Simulation summary

Task: estimate the r2SCAN result for the (11-1) surface of pseudowollastonite-type SrGeO3 in C2/c.
Answer: γ_surf 0.76 J/m²

Task: estimate the r2SCAN result for a (100)-oriented surface of tetragonal MgO6Sr2Te in I4/m.
Answer: γ_surf 1.37 J/m²

Q: What does r2SCAN+rVV10 give for a (31-2)-oriented surface of tetrafluoromethane phase II?
A: The γ_surf is 0.10 J/m².

Task: estimate the r2SCAN+rVV10 result for the (102) surface of CuBe2AlTe4 in I-4.
Answer: γ_surf 0.56 J/m²

Q: What does r2SCAN+rVV10 give for a (10-12)-oriented surface of trigonal tin ditelluride (SnTe2) in P-3m1?
A: The γ_surf is 0.31 J/m².

Q: What does r2SCAN give for a (10-1)-oriented surface of monoclinic AgCs2 in P2_1/m?
A: The γ_surf is 0.08 J/m².

Task: estimate the r2SCAN result for the (001) surface of BaSrY2Al2Ti2O12 in Cm (remark: may be polar).
Answer: γ_surf 1.29 J/m²

Q: What does r2SCAN+rVV10 give for the (21-30) surface of KGaAl2SnP4 in P63mc?
A: The γ_surf is 1.00 J/m².

Task: estimate the r2SCAN+rVV10 result for a (001)-oriented surface of tetragonal Sb2Zn in I-42d.
Answer: γ_surf 0.50 J/m²

Q: What does r2SCAN give for a (010)-oriented surface of orthorhombic B4HfMn in Cmmm?
A: The γ_surf is 2.92 J/m².

Q: What does r2SCAN+rVV10 give for a (001)-oriented surface of monoclinic As4InRb in C2 (remark: may be polar)?
A: The γ_surf is 0.55 J/m².

Task: estimate the r2SCAN result for a (101)-oriented surface of monoclinic C3Mo2Ti2 in C2/m.
Answer: γ_surf 2.21 J/m²

Task: estimate the r2SCAN+rVV10 result for a (103)-oriented surface of monoclinic As2Cl2Zn in P2/m.
Answer: γ_surf 0.39 J/m²

Task: estimate the r2SCAN result for a (113)-oriented surface of tetragonal Co2NiPt in P4_2/mmc.
Answer: γ_surf 2.24 J/m²

Task: estimate the r2SCAN result for a (110)-oriented surface of tetragonal osmium(IV) oxide (OsO2) in P4_2/mnm.
Answer: γ_surf 1.73 J/m²

Task: estimate the PBEsol result for a (011)-oriented surface of monoclinic AlCaF7Mn in P2/m (remark: may be polar).
Answer: γ_surf 0.59 J/m²

Task: estimate the r2SCAN result for a (310)-oriented surface of tetragonal Co4MnY in I-4m2.
Answer: γ_surf 2.05 J/m²

Q: What does PBEsol give for a (310)-oriented surface of cubic Dy2LiRh in Fm-3m?
A: The γ_surf is 1.08 J/m².

Q: What does r2SCAN+rVV10 give for a (130)-oriented surface of orthorhombic PtRb2Se2 in Immm?
A: The γ_surf is 0.52 J/m².

Task: estimate the r2SCAN result for a (10-17)-oriented surface of rhombohedral B2CaO6Ti in R-3.
Answer: γ_surf 0.89 J/m²

Task: estimate the r2SCAN result for a (001)-oriented surface of tetragonal Cu3InZn3 in I4mm.
Answer: γ_surf 0.68 J/m²

Q: What does r2SCAN give for a (10-11)-oriented surface of rhombohedral Ba4InPt11 in R3m?
A: The γ_surf is 1.08 J/m².

Task: estimate the r2SCAN result for a (111)-oriented surface of orthorhombic H4LaNi in Cmcm (spin-unpolarized).
Answer: γ_surf 0.80 J/m²

Q: What does PBEsol give for a (101)-oriented surface of tetragonal C4Sc3 in I4/m?
A: The γ_surf is 2.03 J/m².

Task: estimate the r2SCAN result for a (010)-oriented surface of monoclinic Co3P4Si2 in P2_1/c.
Answer: γ_surf 1.55 J/m²

Q: What does r2SCAN give for the (100) surface of W3Al in Fm-3m?
A: The γ_surf is 2.87 J/m².

Q: What does r2SCAN give for a (10-14)-oriented surface of hexagonal B7BeZr4 in P-6m2?
A: The γ_surf is 2.82 J/m².

Task: estimate the r2SCAN result for a (110)-oriented surface of tetragonal Cu2P2Si in I-42d.
Answer: γ_surf 0.73 J/m²

Task: estimate the r2SCAN result for the (11-21) surface of CaV2O6 in P-3.
Answer: γ_surf 0.43 J/m²

Q: What does r2SCAN+rVV10 give for a (100)-oriented surface of monoclinic AsFeSe in P2_1/c (spin-unpolarized)?
A: The γ_surf is 1.22 J/m².

Q: What does r2SCAN give for a (010)-oriented surface of orthorhombic BCu2PmS4 in Ama2?
A: The γ_surf is 0.49 J/m².

Task: estimate the r2SCAN+rVV10 result for a (001)-oriented surface of tetragonal Bi2CsLi3Mg3Se2 in I-4m2 (remark: may be polar).
Answer: γ_surf 0.66 J/m²